With r2SCAN+D3(BJ), we obtain for cubic strontium titanate (+4.5% (001) biaxial strain, out-of-plane dimension fixed) an energy relative to the unstrained structure of 60.87 meV atom⁻¹ and an avg. in-plane stress (+ = tension) of 16.29 GPa.
With LDA, we obtain for ordered Sn₀.₅Ge₀.₅O₂ in Cmmm (under uniaxial strain of +1.6% in the [100] direction) an energy relative to the unstrained structure of 3.043 meV atom⁻¹ and a uniaxial normal stress (compression negative) of 6.040 GPa.
With PW91, we obtain for In2NAs in Pmn21 (+3.6% biaxial strain in the (001) plane) (remark: doubtful) an energy relative to the unstrained structure of 21.23 meV atom⁻¹.
Calculations on cubic lanthanum aluminate in Pm3̄m (+1.5% equibiaxial strain in (001)) with PET-OMAD-S (machine-learned potential) yield an energy relative to the unstrained structure of 5.511 meV atom⁻¹ and an avg. in-plane stress (+ = tension) of 5.318 GPa.
Calculations on Mg2Zn3O5 in R3m (-3% biaxial strain in the (10-10) plane) with rigid-ion Morse (force field) yield an energy relative to the unstrained structure of 10.97 meV atom⁻¹ and an avg. in-plane stress (+ = tension) of -4.868 GPa.
With PBEsol, we obtain for Mg₂TiGeO₆ in R3 (+1.5% equibiaxial strain in (0001)) an energy relative to the unstrained structure of 5.380 meV atom⁻¹ and an avg. in-plane stress (+ = tension) of 5.995 GPa.
With PBE, we obtain for BaSrHfTiO₆ in P4/nmm (-1.5% equibiaxial strain in (001)) an energy relative to the unstrained structure of 6.923 meV atom⁻¹ and an avg. in-plane stress (+ = tension) of -5.595 GPa.
With MACE-MPA-0 (machine-learned potential), we obtain for Li2TaNbO6 in C2 (+1.5% uniaxial strain along [010]) an energy relative to the unstrained structure of 1.346 meV atom⁻¹ and a uniaxial normal stress (compression negative) of 2.237 GPa.
Calculations on Li₂Mn₂CoO₈ in C2/m (+1% equibiaxial strain in (001)) with MACE-MPA-0 (machine-learned potential) yield an energy relative to the unstrained structure of 1.490 meV atom⁻¹ and an avg. in-plane stress (+ = tension) of 2.263 GPa.
With r2SCAN, we obtain for Ga₂AlPAs₂ in I4̄m2 (+1% equibiaxial strain in (001)) an energy relative to the unstrained structure of 1.720 meV atom⁻¹ and an avg. in-plane stress (+ = tension) of 1.263 GPa.
Calculations on CaPb₂Zr₃O₉ in P4mm (-1.5% (001) biaxial strain, out-of-plane dimension fixed) with PET-MAD-S 1.6 (machine-learned potential) yield an energy relative to the unstrained structure of 6.837 meV atom⁻¹ and an avg. in-plane stress (+ = tension) of -5.215 GPa.
With PET-OMat-S (machine-learned potential), we obtain for ZrTiSi2 in Pmn21 (-2.4% biaxial strain in the (001) plane) an energy relative to the unstrained structure of 18.22 meV atom⁻¹ and an avg. in-plane stress (+ = tension) of -7.739 GPa.
With SevenNet-0 (machine-learned potential), we obtain for PdCo in P-3m1 (-3% biaxial strain in the (0001) plane) (remark: not the ground state) an energy relative to the unstrained structure of 29.13 meV atom⁻¹ and an avg. in-plane stress (+ = tension) of -12.38 GPa.
Calculations on TiRuIrAl in P4mm (+2.4% equibiaxial strain in (110)) with r2SCAN yield an energy relative to the unstrained structure of 20.55 meV atom⁻¹ and an avg. in-plane stress (+ = tension) of 9.822 GPa.
With MACE-MPA-0 (machine-learned potential), we obtain for SnSi4C5 in R3m (-0.8% uniaxial strain along [0001]) an energy relative to the unstrained structure of 0.958 meV atom⁻¹ and a uniaxial normal stress (compression negative) of -3.325 GPa.
Calculations on NaAgCl₂ in P4/mmm (+0.8% equibiaxial strain in (110)) with SevenNet-l3i5 (machine-learned potential) yield an energy relative to the unstrained structure of 0.401 meV atom⁻¹ and an avg. in-plane stress (+ = tension) of 0.352 GPa.
Calculations on MgZn₅O₆ in P3m1 (+1% equibiaxial strain in (0001)) with rigid-ion Morse (force field) yield an energy relative to the unstrained structure of 1.204 meV atom⁻¹ and an avg. in-plane stress (+ = tension) of 1.611 GPa.
Calculations on LiBe₂SiGe in P4/nmm (-0.5% equibiaxial strain in (001)) with MACE-MPA-0 (machine-learned potential) yield an energy relative to the unstrained structure of 0.259 meV atom⁻¹ and an avg. in-plane stress (+ = tension) of -0.582 GPa.
Calculations on Cs₆OCl₄ in R3̄c (under uniaxial strain of -0.8% in the [112̄0] direction) with PET-OMAD-S (machine-learned potential) yield an energy relative to the unstrained structure of 0.120 meV atom⁻¹ and a uniaxial normal stress (compression negative) of -0.132 GPa.
With SevenNet-0 (machine-learned potential), we obtain for Pt6Ge2Si in P-62m (+2% uniaxial strain along [1-100]) an energy relative to the unstrained structure of -0.353 meV atom⁻¹ and a uniaxial normal stress (compression negative) of 0.344 GPa.
With r2SCAN, we obtain for Ba₃ZrTi₂O₉ in Amm2 (+1% equibiaxial strain in (001)) an energy relative to the unstrained structure of 2.863 meV atom⁻¹ and an avg. in-plane stress (+ = tension) of 3.346 GPa.
With PET-OMAD-S+D3(BJ) (machine-learned potential), we obtain for ordered WSe₁.₇₅Te₀.₂₅ in P3m1 (-1% equibiaxial strain in (0001)) an energy relative to the unstrained structure of 3.135 meV atom⁻¹ and an avg. in-plane stress (+ = tension) of -2.594 GPa.
Calculations on tetragonal barium titanate in P4mm (+1% equibiaxial strain in (100)) with r2SCAN yield an energy relative to the unstrained structure of 1.766 meV atom⁻¹ and an avg. in-plane stress (+ = tension) of 2.106 GPa.
With WC, we obtain for Sr₂PdO₃ in Immm (under uniaxial strain of +2% in the [001] direction) an energy relative to the unstrained structure of 4.228 meV atom⁻¹ and a uniaxial normal stress (compression negative) of 4.487 GPa.